Crystal; Space group; Functional; Mean atomic volume [A^3/atom]
CaSbSe2F; P4/nmm; SevenNet-l3i5+D3(BJ) (machine-learned potential); 22
As2OSe2; C2/m; rev-vdW-DF2; 21
Ga4V2Sc; I4/mmm; DFT (PBEsol); 15
Zr4VN4; I4/m; DFT (PBEsol); 12